First-principles data

1. Si-H scission by NH$_{3}$ (aq., SiH(SiH$_{3}$)$_{2}$-H cluster for Si), microsolvated by 3 additional H2O, c(etchant) = 1 mol/L, direct path without an adduct: DLPNO-CCSD(T)/CBS//B3LYP-D4 plus ωB97M-V/SMD solvation (remark: this method missed its lab check; in ωB97M-V/SMD it lies below a neighboring minimum, so is no barrier from that side) Gibbs energy ΔG of transition state 2 (transfer of hydrogen) relative to the infinitely separated reactants at 25 °C 161.6 kJ mol⁻¹
2. acid hydrolysis of the Si–C bond in the low-k organosilicate cluster model Si(OSiH$_{3}$)(OH)$_{2}$-CH$_{3}$ by aqueous H$_{3}$O⁺, 3 extra explicit H2O, [etchant] = 1 M, dissociative mechanism: ωB97M-V/SMD//B3LYP-D4 (remark: this method missed its lab check; no saddle was found, so a constrained structure stands in for it; in ωB97M-V/SMD it lies below a neighboring minimum, so is no barrier from that side; probably too high, as the hydronium must stay beside the bond) Gibbs free energy ΔG at 25 °C of the second transition state, in which the Si–O bond forms and hydrogen is transferred, referenced to infinitely separated reactants 155.6 kJ mol⁻¹
3. cleavage of the Si–N bond by aqueous HF$_{2}$⁻ in the Si(CH$_{3}$)$_{2}$(NH$_{2}$)-NHSiH$_{3}$ cluster model of SiCN, 3 additional explicit H₂O, etchant at 1 mol L⁻¹, associative reaction path: ωB97M-V/SMD//B3LYP-D4 (remark: this method missed its lab check; in ωB97M-V/SMD it lies below a neighboring minimum, so is no barrier from that side) ΔG‡ of TS2 (2 H transfers) measured from the separated reactants at 25 °C 61.8 kJ mol⁻¹, free energy of the third transition state (Si-N bond breaking with hydrogen transfer) with respect to the isolated reactants at 25 °C 58.0 kJ mol⁻¹
4. aqueous cleavage of the Ge-O bond of GeH(GeH3)2-OH (a cluster model of germanium) by HF with H3O⁺, 3 additional explicit water molecules, 1 M preassociated etchant, associative pathway: LC-ωPBE-D3(BJ)/SMD//B3LYP-D4 (remark: this method missed its lab check; no saddle was found, so a constrained structure stands in for it) Gibbs free energy of TS2 (Ge–O bond cleavage) relative to the separated reactants at 25 °C 13.6 kJ mol⁻¹
5. splitting of the silicon–bromine bond of Si(SiH$_{3}$)$_{3}$–Br (a cluster mimicking silicon etched with a halogen) by solvent water with assistance from HF, 3 additional explicit H₂O, etchant at 1 mol L⁻¹, associative reaction path: PBE0-D3(BJ)/SMD//B3LYP-D4 (remark: this method missed its lab check; in ωB97M-V/SMD it lies below a neighboring minimum, so is no barrier from that side) free energy at 25 °C of the transition state TS2 for Si–Br cleavage with 2-fold H transfer relative to the reactants at infinite separation 26.3 kJ mol⁻¹
6. GaCl$_{2}$(H$_{2}$O)-AsH$_{2}$ + H$_{2}$O$_{2}$ reaction in water (Ga–As bond oxidation, cluster model of GaAs), 3 additional explicit water molecules, 1 M etchant, stepwise oxidation: LC-ωPBE-D3(BJ)/SMD//B3LYP-D4 (remark: this method missed its lab check; in ωB97M-V/SMD it lies below a neighboring minimum, so is no barrier from that side; includes the metal's uptake of water; the metal may hold too few waters) Gibbs free energy of TS2 (Ga–As bond cleavage) relative to the separated reactants at 25 °C -275.0 kJ mol⁻¹
7. aqueous cleavage of the Si-O bond of Si((CH2)3NH2)(OH)2-OSiH3 (a cluster model of a low-k film or a silane's monolayer) by HF with H3O⁺, 3 additional explicit water molecules, 1 M preassociated etchant, associative pathway: r²SCAN-D4/SMD//B3LYP-D4 (remark: this method missed its lab check; in ωB97M-V/SMD it lies below a neighboring minimum, so is no barrier from that side) Gibbs energy ΔG of transition state 2 (transfer of hydrogen) relative to the infinitely separated reactants at 25 °C -14.5 kJ mol⁻¹
8. aqueous cleavage of the Hf-O bond of Hf(OH)3-OTi(OH)3 (a cluster model of doped or mixed HfO2) by HF with H3O⁺, route starting with metal binding of the new group, in 1 M pre-associated etchant with 3 extra explicit solvent waters: LC-ωPBE-D3(BJ)/SMD//B3LYP-D4 (remark: this method missed its lab check; in ωB97M-V/SMD it lies below a neighboring minimum, so is no barrier from that side; includes the metal's uptake of water; the metal may hold too few waters; forms with a further bridge, which can be much lower, were left out) ΔG‡ of TS2 (2 H transfers) measured from the separated reactants at 25 °C -91.4 kJ mol⁻¹
9. aqueous-phase Si–O bond scission in the SiO$_{2}$ model cluster Si(OH)$_{2}$F-OSiH$_{3}$ by H2O with the assistance of H$_{2}$PO$_{4}$⁻, 3 additional explicit H₂O, etchant at 1 mol L⁻¹, associative reaction path: LC-ωPBE-D3(BJ)/SMD//B3LYP-D4 (remark: this method missed its lab check; in ωB97M-V/SMD it lies below a neighboring minimum, so is no barrier from that side) Gibbs energy ΔG of transition state 2 (transfer of hydrogen) relative to the infinitely separated reactants at 25 °C 28.1 kJ mol⁻¹
10. the aqueous cleavage of the Si-N bond of Si(NHSiH3)2(NH2)-NH2 (a cluster model of silicon nitride) by F⁻, 3 further explicit waters, etchant at 1 mol/L, associative path: ωB97M-V/C-PCM//B3LYP-D4 (remark: this method missed its lab check; in ωB97M-V/SMD it lies below a neighboring minimum, so is no barrier from that side) Gibbs energy ΔG of transition state 2 (transfer of hydrogen) relative to the infinitely separated reactants at 25 °C 40.4 kJ mol⁻¹
11. the aqueous cleavage of the Si-N bond of Si(NHSiH3)3-NH2 (a cluster model of silicon nitride) by HF with HCl, 3 further explicit waters, etchant at 1 mol/L, its parts already together, associative path: r²SCAN-D4/SMD//B3LYP-D4 (remark: this method missed its lab check; in ωB97M-V/SMD it lies below a neighboring minimum, so is no barrier from that side) Gibbs energy ΔG of transition state 2 (transfer of hydrogen) relative to the infinitely separated reactants at 25 °C -63.6 kJ mol⁻¹
12. aqueous cleavage of the Si-Si bond of SiH(OH)-SiH2 in the ring SiH(OH)(SiH2)3 (a cluster model of amorphous silicon) by F⁻, 3 additional explicit H₂O, etchant at 1 mol L⁻¹, associative reaction path: LC-ωPBE-D3(BJ)/SMD//B3LYP-D4 (remark: this method missed its lab check; in ωB97M-V/SMD it lies below a neighboring minimum, so is no barrier from that side) Gibbs free energy of TS2 (Si–Si bond cleavage) relative to the separated reactants at 25 °C 34.8 kJ mol⁻¹
13. wet-etch step in which HF$_{2}$⁻(aq) breaks the Si-Si bond of SiH(GeH$_{3}$)$_{2}$-SiH$_{3}$ (cluster model of SiGe), 3 additional explicit H₂O, etchant at 1 mol L⁻¹, associative reaction path: PBE0-D3(BJ)/SMD//B3LYP-D4 (remark: this method missed its lab check; no saddle was found, so a constrained structure stands in for it) Gibbs free energy of TS2 (Si–Si bond cleavage) relative to the separated reactants at 25 °C 126.5 kJ mol⁻¹
14. the aqueous cleavage of the Hf-O bond of Hf(OH)3-OHf(OH)3 (a cluster model of HfO2) by acetic acid, 3 further explicit waters, etchant at 1 mol/L, a path on which the metal first binds the new group: PBE0-D3(BJ)/SMD//B3LYP-D4 (remark: this method missed its lab check; in ωB97M-V/SMD it lies below a neighboring minimum, so is no barrier from that side; includes the metal's uptake of water; the metal may hold too few waters; forms with a further bridge, which can be much lower, were left out) Gibbs energy ΔG of transition state 2 (transfer of hydrogen) relative to the infinitely separated reactants at 25 °C -86.3 kJ mol⁻¹
15. aqueous cleavage of the As-O bond of As(OH)2-OAs(OH)2 (a cluster model of the native oxide of a III-V compound of As) by water, microsolvated by 3 additional waters, in pure water, associative channel: ωB97M-V/C-PCM//B3LYP-D4 (remark: this method missed its lab check; no saddle was found, so a constrained structure stands in for it; in ωB97M-V/SMD it lies below a neighboring minimum, so is no barrier from that side) Gibbs free energy of TS2 (As–O bond cleavage) relative to the separated reactants at 25 °C 89.0 kJ mol⁻¹
16. splitting of Si(CH$_{3}$)(OH)$_{2}$–OH (a cluster mimicking low-k organosilica) at the Si–O bond by HF and H$_{3}$O⁺ acting together in water, 3 additional explicit water molecules, 1 M preassociated etchant, associative pathway: PBE0-D3(BJ)/SMD//B3LYP-D4 (remark: this method missed its lab check; in ωB97M-V/SMD it lies below a neighboring minimum, so is no barrier from that side) Gibbs free energy of TS2 (Si–O bond cleavage) relative to the separated reactants at 25 °C 26.5 kJ mol⁻¹
17. aqueous cleavage of the Si-O bond of Si(OSi(OH)3)(OH)2-OSi(OH)3 (a cluster model of SiO2) by HF with H3O⁺, 3 additional explicit water molecules, 1 M preassociated etchant, associative pathway: ωB97M-V/SMD//B3LYP-D4 (remark: this method missed its lab check; in ωB97M-V/SMD it lies below a neighboring minimum, so is no barrier from that side) Gibbs energy ΔG of transition state 2 (transfer of hydrogen) relative to the infinitely separated reactants at 25 °C 40.0 kJ mol⁻¹, Gibbs energy ΔG of transition state 3 (hydrogen transfer step) with respect to infinitely separated reactants at 25 °C 36.5 kJ mol⁻¹
18. the aqueous cleavage of the Si-Sb bond of SiH2(OH)-SbH2 (a cluster model of antimony-doped silicon) by HF, 3 further explicit waters, etchant at 1 mol/L, associative path: ωB97M-V/SMD//B3LYP-D4 (remark: this method missed its lab check; in ωB97M-V/SMD it lies below a neighboring minimum, so is no barrier from that side) Gibbs free energy of TS2 (Si–Sb bond cleavage) relative to the separated reactants at 25 °C 43.9 kJ mol⁻¹, Gibbs energy ΔG of transition state 3 (hydrogen transfer step) with respect to infinitely separated reactants at 25 °C 29.5 kJ mol⁻¹
19. the aqueous cleavage of the Si-N bond of Si(NH2)2F-NHSiH3 (a cluster model of silicon nitride) by acid hydrolysis with H3O⁺, 6 further explicit waters, etchant at 1 mol/L, associative path: LC-ωPBE-D3(BJ)/SMD//B3LYP-D4 (remark: this method missed its lab check; in ωB97M-V/SMD it lies below a neighboring minimum, so is no barrier from that side) ΔG‡ of TS2 (2 H transfers) measured from the separated reactants at 25 °C -20.2 kJ mol⁻¹, ΔG(TS5) vs. separated reactants (H transfer, 25 °C) -58.9 kJ mol⁻¹
20. the aqueous cleavage of the Si-O bond of SiF3-OSi(OH)3 (a cluster model of SiO2) by water, 3 further explicit waters, in pure water, associative path: ωB97M-V/C-PCM//B3LYP-D4 (remark: this method missed its lab check; in ωB97M-V/SMD it lies below a neighboring minimum, so is no barrier from that side) Gibbs energy ΔG of transition state 2 (transfer of hydrogen) relative to the infinitely separated reactants at 25 °C 13.3 kJ mol⁻¹
21. HCl attack on a SiH$_{2}$(GeH$_{3}$)-GeH$_{3}$ cluster representing SiGe with Si–Ge bond rupture in aqueous medium, 3 additional explicit water molecules, 1 M preassociated etchant, direct pathway without adduct formation: PBE0-D3(BJ)/SMD//B3LYP-D4 (remark: this method missed its lab check; in ωB97M-V/SMD it lies below a neighboring minimum, so is no barrier from that side) Gibbs energy ΔG of transition state 2 (transfer of hydrogen) relative to the infinitely separated reactants at 25 °C 112.5 kJ mol⁻¹
22. aqueous cleavage of the Si-N bond of Si(NH2)2(OH)-NHSiH3 (a cluster model of silicon nitride) by NH2OH (by its O), 3 additional explicit H₂O, etchant at 1 mol L⁻¹, associative reaction path: ωB97M-V/SMD//B3LYP-D4 (remark: this method missed its lab check; in ωB97M-V/SMD it lies below a neighboring minimum, so is no barrier from that side) Gibbs energy ΔG of transition state 2 (transfer of hydrogen) relative to the infinitely separated reactants at 25 °C 20.1 kJ mol⁻¹
23. silicon nitride Si-N hydrolysis (aqueous, H$_{2}$PO$_{4}$⁻-assisted, cluster model Si(NHSiH$_{3}$)$_{3}$-NH$_{2}$), 3 additional explicit H₂O, etchant at 1 mol L⁻¹, associative reaction path: PBE0-D3(BJ)/SMD//B3LYP-D4 (remark: this method missed its lab check; in ωB97M-V/SMD it lies below a neighboring minimum, so is no barrier from that side) Gibbs free energy of TS2 (Si–N bond cleavage) relative to the separated reactants at 25 °C 7.8 kJ mol⁻¹
24. NH$_{3}$-assisted hydrolysis of the Si–F bond in Si(OSiH$_{3}$)$_{3}$–F (a cluster model of fluorinated SiO$_{2}$) in aqueous solution, 3 additional explicit H₂O, etchant at 1 mol L⁻¹, associative reaction path: ωB97M-V/SMD//B3LYP-D4 (remark: this method missed its lab check; in ωB97M-V/SMD it lies below a neighboring minimum, so is no barrier from that side) Gibbs energy ΔG of transition state 2 (transfer of hydrogen) relative to the infinitely separated reactants at 25 °C 26.5 kJ mol⁻¹
25. aqueous-phase oxidation by the HO$_{2}$⁻ anion of the Ge–H bond in SiGe modeled as a GeH(SiH$_{3}$)F–H cluster, 3 additional explicit water molecules, 1 M etchant, stepwise oxidation: ωB97M-V/C-PCM//B3LYP-D4 (remark: this method missed its lab check; probably too high, as this functional overestimates saddles with a long O-O bond) second transition-state free energy at 25 °C for oxygen–hydrogen bond formation with hydrogen transfer and cleavage of the Ge–H and O–O bonds, referenced to infinitely separated reactants 97.6 kJ mol⁻¹
26. aqueous cleavage of the Zn-O bond of Zn(OH)(H2O)2-OIn(OH)2(H2O) (a cluster model of an oxide of In, Ga, Zn or Sn, such as IGZO or ITO) by oxalic acid, explicit solvation by 3 further H2O, 1 mol dm⁻³ etchant, mechanism in which the metal first coordinates the new ligand: ωB97M-V/SMD//B3LYP-D4 (remark: this method missed its lab check; the vibrations don't confirm a saddle; includes the metal's uptake of water; the metal may hold too few waters; forms with a further bridge, which can be much lower, were left out) Gibbs free energy of TS2 (Zn–O bond formation) relative to the separated reactants at 25 °C -68.2 kJ mol⁻¹
27. the aqueous cleavage of the Si-N bond of SiF3-N(SiH3)2 (a cluster model of silicon nitride) by water (helped by ethylenediamine), 3 further explicit waters, etchant at 1 mol/L, associative path: ωB97M-V/C-PCM//B3LYP-D4 (remark: this method missed its lab check; in ωB97M-V/SMD it lies below a neighboring minimum, so is no barrier from that side) ΔG‡ of TS2 (2 H transfers) measured from the separated reactants at 25 °C 1.2 kJ mol⁻¹
28. H$_{2}$SO$_{4}$ attack on a Zr(OH)$_{3}$-OZr(OH)$_{3}$ cluster representing ZrO$_{2}$ with Zr–O bond rupture in aqueous medium, route starting with metal binding of the new group, in 1 M pre-associated etchant with 3 extra explicit solvent waters: r²SCAN-D4/SMD//B3LYP-D4 (remark: this method missed its lab check; in ωB97M-V/SMD it lies below a neighboring minimum, so is no barrier from that side; includes the metal's uptake of water; the metal may hold too few waters; forms with a further bridge, which can be much lower, were left out) Gibbs energy ΔG of transition state 2 (transfer of hydrogen) relative to the infinitely separated reactants at 25 °C -120.8 kJ mol⁻¹
29. hydrolysis of the Si-O bond in SiF$_{3}$-OB(OH)$_{2}$ (a borosilicate glass cluster model) by water in aqueous solution, microsolvated by 3 additional waters, in pure water, associative channel: PBE0-D3(BJ)/SMD//B3LYP-D4 (remark: this method missed its lab check; in ωB97M-V/SMD it lies below a neighboring minimum, so is no barrier from that side) Gibbs energy ΔG of transition state 2 (transfer of hydrogen) relative to the infinitely separated reactants at 25 °C 2.4 kJ mol⁻¹, ΔG‡ of TS4 (Si–O bond scission) measured from the separated reactants at 25 °C 19.1 kJ mol⁻¹
30. the aqueous cleavage of the Si-N bond of Si(NH2)2-NH in the ring Si(NH2)2NH(SiH2NH) (a cluster model of silicon nitride) by HF with H3O⁺, 3 further explicit waters, etchant at 1 mol/L, its parts already together, associative path: r²SCAN-D4/SMD//B3LYP-D4 (remark: this method missed its lab check; in ωB97M-V/SMD it lies below a neighboring minimum, so is no barrier from that side) Gibbs energy ΔG of transition state 2 (transfer of hydrogen) relative to the infinitely separated reactants at 25 °C -74.7 kJ mol⁻¹
31. silicon nitride Si-N hydrolysis (aqueous, H$_{2}$PO$_{4}$⁻-assisted, cluster model Si(OH)$_{3}$-NHSiH$_{3}$), 3 additional explicit H₂O, etchant at 1 mol L⁻¹, associative reaction path: PBE0-D3(BJ)/SMD//B3LYP-D4 (remark: this method missed its lab check; in ωB97M-V/SMD it lies below a neighboring minimum, so is no barrier from that side) Gibbs energy ΔG of transition state 2 (transfer of hydrogen) relative to the infinitely separated reactants at 25 °C 27.6 kJ mol⁻¹
32. aqueous reaction Si(NHSiH$_{3}$)(OH)$_{2}$-NHSiH$_{3}$ + F⁻ (Si–N cleavage, SiN_x cluster model), 3 additional explicit H₂O, etchant at 1 mol L⁻¹, associative reaction path: PBE0-D3(BJ)/SMD//B3LYP-D4 (remark: this method missed its lab check; in ωB97M-V/SMD it lies below a neighboring minimum, so is no barrier from that side) Gibbs energy ΔG of transition state 2 (transfer of hydrogen) relative to the infinitely separated reactants at 25 °C 56.2 kJ mol⁻¹